First-principles data

| compound | symmetry | case | functional | remark | result |
|---|---|---|---|---|---|
| monoclinic Hf2TiS6 | #12 | V_S center, Wyckoff 4i, at 0.37 0 0.98 in direct coordinates | r²SCAN+rVV10 with HSE06 band edges | further charges may be stable | unpaired-spin count for q = +2 0.00; unpaired-spin count for q = +1 1 |
| GaAlF6 | R-3 | F vacancy | r²SCAN with HSE06 band edges | - | unpaired-spin count for q = +1 0.00; unpaired-spin count for q = 0 1; unpaired-spin count for q = -1 0.00 |
| In2MoO6 | P42/mnm | In vacancy | r²SCAN with HSE06 band edges | - | unpaired-spin count for q = +2 1; unpaired-spin count for q = +1 0.00; unpaired-spin count for q = 0 1; unpaired-spin count for q = -1 0.00; unpaired-spin count for q = -3 0.00 |
| MgHgCd2S4 | I-42m | N on S's site | r²SCAN+rVV10 with HSE06 band edges | - | unpaired-spin count for q = +3 2; unpaired-spin count for q = +2 1; unpaired-spin count for q = +1 0.00; unpaired-spin count for q = -1 0.00 |
| BeSiAsP | I212121 | P vacancy | r²SCAN with HSE06 band edges | - | unpaired-spin count for q = +1 0.00; unpaired-spin count for q = 0 1; unpaired-spin count for q = -1 0.00 |
| cubic MgO2 | - | V_Mg center | r²SCAN with HSE06 band edges | further charges may be stable | unpaired-spin count for q = +1 3; unpaired-spin count for q = 0 2; unpaired-spin count for q = -1 1; unpaired-spin count for q = -2 0.00 |
| sulvanite-type Cu3TaTe4 | - | Fe_Ta center | r²SCAN+rVV10 with HSE06 band edges | - | unpaired-spin count for q = +1 2; unpaired-spin count for q = 0 3; unpaired-spin count for q = -1 4; unpaired-spin count for q = -2 5 |
| cubic HfS2 | #227 | Ta_Hf center | r²SCAN with HSE06 band edges | further charges may be stable | unpaired-spin count for q = +1 0.00; unpaired-spin count for q = 0 1 |
| orthorhombic Ga2GeO5 | #63 | Fe_Ga center | r²SCAN with HSE06 band edges | further charges may be stable | unpaired-spin count for q = +2 3; unpaired-spin count for q = +1 4; unpaired-spin count for q = 0 5; unpaired-spin count for q = -1 4 |
| Al4TiO8 | C2/m | Ga on Ti's site | r²SCAN with HSE06 band edges | further charges may be stable | unpaired-spin count for q = 0 1; unpaired-spin count for q = -1 0.00 |
| Mg5SeS4 | I4/mmm | F on S's site, site 4e at 0 0 0.1 | r²SCAN with HSE06 band edges | - | unpaired-spin count for q = +1 0.00; unpaired-spin count for q = 0 1 |
| AgCd2GaSe4 | I-42m | N on Se's site | r²SCAN+rVV10 with HSE06 band edges | further charges may be stable | unpaired-spin count for q = 0 1; unpaired-spin count for q = -1 0.00 |
| monoclinic Ga4SnS7 | #7 | S_i center | r²SCAN with HSE06 band edges | further charges may be stable | unpaired-spin count for q = +2 0.00; unpaired-spin count for q = 0 0.00; unpaired-spin count for q = -1 1; unpaired-spin count for q = -2 0.00 |
| hexagonal antiperovskite Ba3SbN | - | Ba_i center | r²SCAN+rVV10 with HSE06 band edges | further charges may be stable | unpaired-spin count for q = +2 0.00; unpaired-spin count for q = +1 1 |
| orthorhombic NaAgZnF4 | #74 | F_i center | r²SCAN with HSE06 band edges | Its formation energy is below zero at every Fermi level, so either the crystal takes up this defect in bulk, or a competing phase that would limit it isn't listed | unpaired-spin count for q = 0 1; unpaired-spin count for q = -1 0.00 |
| monoclinic C6H4CsNO3 | #14 | V_H center, Wyckoff position 4e at (0.43, 0.12, 0.7) | r²SCAN+rVV10 with HSE06 band edges | - | unpaired-spin count for q = +1 0.00; unpaired-spin count for q = 0 1; unpaired-spin count for q = -1 0.00 |